## Al1 Cr2 Mn3 (P4/mmm), +1.5% biaxial strain in the (001) plane
HSE06 results
remark: without LO-TO splitting
top zone-centre optical mode: 437 1/cm

## Sn1 Zr2 (I4/mcm)
HSE06 results
elastic stiffness constant C33: 229.3 GPa
elastic stiffness constant C44: 90.28 GPa
VRH Poisson's ratio: 0.234
aggregate compressional wave velocity VP: 5.365 km/s
polycrystalline shear wave velocity: 3.163 km/s
Debye temperature ΘD from the average sound velocity: 368.5 K